* Mo$_2$CuAl$_5$ (#123): DFT-r2SCAN elastic stiffness constant C$_{11}$ 265 GPa, elastic stiffness constant C$_{12}$ 147 GPa, elastic stiffness constant C$_{13}$ 68.5 GPa, elastic stiffness constant C$_{33}$ 321 GPa, elastic stiffness constant C$_{44}$ 114 GPa, elastic stiffness constant C$_{66}$ 174 GPa
* V3Cr3Si2 (R32): DFT-r2SCAN volume-normalized absorption cross section of a small nanosphere in water (400–700 nm) 8.7 μm²/μm³, volume-normalized absorption cross section of a small nanosphere in water (700–1350 nm) 2.9 μm²/μm³
* MgAgZn$_4$ (#216): DFT-r2SCAN ε$_1$ at 633 nm -9.7, Im(ε) at 633 nm 45
* V$_2$Mo (#139): DFT-r2SCAN CIE 1976 lightness 82, CIELAB red-green coordinate a* -2, CIELAB b* (+ yellow, − blue) 2, chroma C* 3
* Gd$_2$MoO$_6$ (#121): DFT-r2SCAN elastic stiffness constant C$_{11}$ 155 GPa, elastic stiffness constant C$_{12}$ 106 GPa, elastic stiffness constant C$_{13}$ 103 GPa, elastic stiffness constant C$_{33}$ 208 GPa, elastic stiffness constant C$_{44}$ 11.6 GPa, elastic stiffness constant C$_{66}$ 74.7 GPa
* Cu2Ge3Te4 (C2/m): r²SCAN+SOC hole-band spin splitting 0.00 meV, coefficient α of the SOC-induced valence-band spin splitting 0.00 eV Å, conduction-band spin splitting 0.00 meV, CB spin-splitting coefficient α 0.00 eV Å
* BaPt$_2$Al (#59): DFT-r2SCAN R at λ = 450 nm 48 %, R at λ = 550 nm 52 %, R at λ = 633 nm 59 %, R at λ = 650 nm 59 %
* C$_9$H$_7$Br$_2$NO$_2$ (#9): r²SCAN+rVV10 calculated smallest direct band-gap energy E$_g$,dir 3.59 eV